Computed values

binary-encounter-Bethe (BEB) theory on Hartree-Fock orbitals with an ωB97M-V threshold run on gaseous RuO(OH)2, name: dihydroxooxoruthenium (remark: not checked against measurements; a ground state's spin is unsure) finished: total electron-impact ionization cross section at 10 eV = 0.0114 Å², total electron-impact ionization cross section at 12 eV = 0.0940 Å²
PBEsol on HSE06 geometries run on wurtzite AlN, substitutional Co impurity at the Al site, charge -2, spin 1, about C1 symmetry, nucleus: Al with 4 N at 1.88 to 1.89 Å, 5.02 Å from the atom with the most spin finished: quadrupole coupling eQVzz/h of ²⁷Al = -0.35 MHz, net spin on the atom (in its Voronoi cell) = 0.003 electrons
hybrid DFT (HSE06) run on alpha-quartz SiO2 (P3_221, #154), S-Sn pair (S(O)–Sn(Si)), μ_tot(q = +2) = 0 μB, μ_tot(q = +1) = 1 μB, q = +2 in a metastable atomic configuration (remark: it has rearranged away from the named sites; one charge is never the lowest (negative U); from an extrapolated curve; such values missed their lab check) finished: relaxation energy (charge +2, from the geometry of charge +1) = 2.18 eV
one-shot HSE06 on r2SCAN+rVV10 orbitals and geometries run on substrate-free SnO2 film (tetragonal rutile, P42/mnm) with (110) orientation and 6 layers of cations, 2×1 cell, bare, 1 Zn on Sn sites and 1 O vacancy per 43 Å² cell, dopants in the middle layers (remark: not checked against measurements; the k-mesh can miss a band edge) finished: ionisation energy (mean of both faces) = 8.62 eV, electron affinity (mean of both faces) = 6.39 eV, computed band gap (counting any surface states) = 2.23 eV
HISS run on Pt on Si's site with added H near the interface of SiO2 on Si0.75Ge0.25(001) strained to Si, in the Si0.75Ge0.25, 3.4 Å away from interface 1 (remark: one site in one model; not checked against measurements) finished: transition level above valence band of Si0.75Ge0.25 (+1/0) = 0.13 eV, transition level above valence band of Si0.75Ge0.25 (0/-1) = 0.41 eV
DFT (r2SCAN) run on Cu (Fm-3m, #225), Al_Cu–Mo_Cu defect pair, 3.54 Å pair in a 108-site cell, parent sites 3.57 Å apart, 4 host atoms common to both first shells (remark: this method missed its lab check on indium's pairs in Cu and Ag; may not be converged with the k-mesh) finished: binding energy (positive if they attract) = 0.049 eV
DD-r2SCAN run on alpha-Al2O3 (R-3c), interstitial Mo, net spin 1 μB at charge -1 and 0 μB at charge -2 (remark: one charge is never the lowest (negative U); such values missed their lab check) finished: relaxation energy (charge -1, from the geometry of charge -2) = 1.13 eV, Huang Rhys factor (charge -1, from the geometry of charge -2) = 15, effective phonon energy (charge -1, along the -1/-2 configuration coordinate) = 64 meV, relaxation energy (charge -2, from the geometry of charge -1) = 1.11 eV, Huang Rhys factor (charge -2, from the geometry of charge -1) = 15, effective phonon energy (charge -2, along the -1/-2 configuration coordinate) = 63 meV
r2SCAN + Landauer transport run on Zn segregated at the fcc Ir Σ5 (310)[001] symmetric tilt GB, substituted for Ir, areal solute concentration 4.28 atoms/nm² (remark: this method missed its lab check on pure metals' clean boundaries; the solute changed the boundary's structure; may not be converged) finished: specific resistance added to the clean boundary's = -0.060 fΩ m², specific resistance = 0.730 fΩ m², mean electron reflection probability = 59.8 %, Landauer conductance per area = 0.8203 ×10¹⁵ S/m²
ωB97M-V/SMD//B3LYP-D4 run on the intermediate in the aqueous oxidation of the Si-Ge bond of Si(OH)2-Ge on an edge of a ten-atom cage cut from silicon and capped with H, as on a (100) face, with Si elsewhere (a cluster model of SiGe) by HO2⁻, 3 further explicit waters, etchant at 1 mol/L, multistep oxidation; at this point: adduct finished: Si-Ge Wiberg bond order (bond to the leaving group) = 0.63, intrinsic atomic orbital charge on the central Si = 1.31 e, intrinsic atomic orbital charge on the leaving Ge = -0.29 e
r2SCAN on HSE06 geometries run on 4H-SiC, Be-Be pair (Be(Si)–Be(Si)), 4H polytype, charge -1, spin 1/2, on the hexagonal site of Si and the hexagonal site of Si, about C1 symmetry, nucleus: Si with 4 C at 1.87 to 1.89 Å, 1.87 Å from the atom with the most spin finished: net spin on the atom (in its Voronoi cell) = 0.002 electrons
DFT (r2SCAN) run on ZrSi2 (Cmcm, #63), carbon trapped by the silicon vacancy, lowest-energy Si site (remark: not checked against measurements) finished: log10 of the vacancies per host atom needed to trap half of the C (100 °C) = -22.3, log10 of the vacancies per host atom needed to trap half of the C (400 °C) = -12.9, log10 of the vacancies per host atom needed to trap half of the C (800 °C) = -8.5
r2SCAN on HSE06 geometries run on zinc-blende GaAs, substitutional Os impurity at the Ga site, charge 0, spin 1/2, about C3v symmetry, nucleus: Ga with 4 As at 2.45 Å, 8.09 Å from the atom with the most spin, mean of 3 alike (remark: sensitive to the k-mesh; the isotropic part lacks core polarization; in a test radical the isotropic part was over 25% off the all-electron value) finished: isotropic ⁶⁹Ga hyperfine coupling a = 38.8 MHz, axial ⁶⁹Ga hyperfine coupling b (A∥ = a + 2b) = 1.14 MHz
DFT (r2SCAN) run on 2H-MoS2 (P63/mmc), Re on Mo's site next to interstitial H, 2H polytype, at the measured lattice, charge 0, Cs symmetry, local vibrational mode: the 3rd highest of 3, a bend or wag of H across its bond to S finished: isotope shift of the harmonic wavenumber (D in place of the defect's H) = -200.5 cm-1, harmonic H/D wavenumber ratio (D in place of the defect's H) = 1.388, isotope shift of the harmonic wavenumber (³⁴S in place of ³²S at an S 1.39 Å from the defect's H) = -0.5 cm-1
HSE06 ΔSCF on r2SCAN+rVV10 geometries run on bare β-Ga2O3(010), N atom (bonded to 2 C and Hf, and to Ga of the surface; N-C 1.49 to 1.50 Å, N-Hf 2.20 Å, N-surface Ga 2.02 Å) of intact adsorbed HfCp(NMe2)3, coverage 0.73 per nm² (remark: not checked against measurements; the surface is metastable, as it has a lower form; partly dissociated, with a bond stretched by over 18%; a bond of the surface opens) finished: core-level N 1s binding-energy shift (relative to N bonded to 2 C and Hf in gaseous HfCp(NMe2)3, a mean over 3 such atoms) = 2.01 eV
LC-ωPBE-D3(BJ)/SMD//B3LYP-D4 run on oxidation by aqueous ClO⁻ of the Ge–Ge bond in germanium modeled as a GeH2(OH)–GeH3 cluster, stepwise oxidation mechanism, 3 additional explicit waters, etchant concentration 1 mol/L (remark: this method missed its lab check; no saddle was found, so a constrained structure stands in for it; in ωB97M-V/SMD it lies below a neighboring minimum, so is no barrier from that side) finished: Gibbs energy of the first transition state relative to the separated reactants (Ge-O forms, 25 °C) = 32.2 kJ/mol
HSE06-D3(BJ)//r2SCAN+rVV10 run on H/Si(100)-(2×1) with one H at each end of every dimer, reaction Si-H* + SiH2(NHtBu)2 → Si-SiH2(NHtBu)* + tBuNH2 (ligand exchange on a hydrogen-ended surface), 1.18 nm² supercell (remark: not checked against measurements) finished: adsorption energy before reaction (negative if bound) = -0.71 eV, reaction energy (from the separated reactants to the separated products) = 0.03 eV, reaction energy (from the separated reactants to the separated products, at the best site found) = -0.06 eV, reaction energy (from the separated reactants to the adsorbed products, before desorption) = -0.30 eV, desorption energy of the gaseous product = 0.33 eV
HSE06 on r2SCAN geometries run on amorphous In-Ga-Zn-O (In:Ga:Zn = 1:3:2), Zn atom (bonded to 4 O; 3.19 Å from the defect) at an O vacancy holding one H (charge +1; as H on metal; the missing O was bonded to 2 In and 1 Ga; nearest metals In at 1.9 Å, In at 2.1 Å, Ga at 2.8 Å, Zn at 3.3 Å and Ga at 3.4 Å) (remark: such values missed their lab check; a learned potential made the glass) finished: quadrupole coupling C_Q of ⁶⁷Zn = 30.2 MHz
r2SCAN+rVV10 run on freestanding (0001)-oriented film of wurtzite GaN (P63mc, 7 cation layers thick), 2×2 cell, 3 OH⁻ on the positive face and 3 H⁺ on the negative face, 1 Y substituting Ga per 35 Å² cell, dopants in the outermost cation layer of the negative face (remark: not checked against measurements; sensitive to the arrangement of H) finished: change on doping in the vacuum-level step (polarization's positive face minus polarization's negative face) = -0.33 eV
LAK on r2SCAN geometries run on In-Zn-O in the amorphous phase (In:Zn at. ratio 1:5), O atom (bonded to 4 Zn; 3.62 Å from the defect) at interstitial H (charge -1; as a hydroxyl; nearest metals Zn at 2.4 Å, Zn at 2.4 Å, Zn at 2.6 Å, Zn at 2.8 Å and In at 2.9 Å) (remark: such values missed their lab check; a learned potential made the glass; it may ionize in a larger cell; metals trap two of the electrons, and in HSE06 such forms are almost never as stable as charge +1) finished: quadrupole coupling C_Q of ¹⁷O = 2.07 MHz
harmonic transition-state theory on optB88-vdW//rev-vdW-DF2 run on SiH(CH3)3* dissociation into SiH(CH3)2* and CH3* on F-precovered Mo(110) (10.7 F/nm²), surface cell area 1.12 nm² (remark: the same calculation in rev-vdW-DF2 missed its lab check on clean surfaces' barriers; the layer rearranges into a higher form than its reference, and a lower one may exist; the layer has a lower arrangement that the search missed; only an estimate, as no saddle converged; may be too fast, as any rise to the separated fragments isn't counted) finished: log10 of the forward rate constant in s⁻¹ (200 °C) = -4.5, log10 of the forward rate constant in s⁻¹ (300 °C) = -1.7, log10 of the forward rate constant in s⁻¹ (400 °C) = 0.4
hybrid DFT (HSE06) run on an As dangling bond (backed by one As, one Ga and one In) near the interface of Al2O3 on As-terminated In0.5Ga0.5As(001), 1.3 Å into the In0.5Ga0.5As from interface 1, the upper As-terminated (001) face of In0.5Ga0.5As against Al2O3, total charge 0, reaction: among the atoms of As-H + HCl, a step that breaks As-H and As-H and forms H-H (remark: one path at one site in one model; not checked against measurements) finished: reaction energy (final less initial state) = 0.90 eV
DFT (r2SCAN) run on Ti2AlN (P6_3/mmc, #194), Pt interstitial (remark: not checked against measurements) finished: solution energy (against bulk Pt) = 0.14 eV
r2SCAN ΔSCF run on amorphous In-Ga-Zn oxide (In:Ga:Zn = 2:3:1), O atom (neighbours Ga at 1.87 Å (which has 4 O), Zn at 1.89 Å (4 O), In at 2.15 Å (6 O), In at 2.20 Å (6 O); 3.97 Å from the defect) at an O vacancy (charge 0; the missing O was bonded to 1 In and 2 Ga; nearest metals In at 1.3 Å, Ga at 1.8 Å, Ga at 2.4 Å, In at 3.3 Å and Zn at 3.5 Å) (remark: not checked against measurements; a learned potential made the glass) finished: core-level O 1s binding-energy shift (relative to its element's mean in the defect-free film) = 0.31 eV
r2SCAN molecular dynamics run on Sb2Te3, primary Sb recoil, Bi2Te3-type, 6 Te nearest neighbours, 140 atoms, 0 K, lattice fixed at r2SCAN+rVV10, PKA launched about 3° off [11-20], 43° away from a bonded neighbour, passing 0.2 Å from the Sb atom lying 4.3 Å ahead (remark: not checked against measurements) finished: energy stored in the relaxed damage (after a recoil of 7.57 eV) = 2.30 eV, energy stored in the relaxed damage (after a recoil of 8.29 eV) = 2.30 eV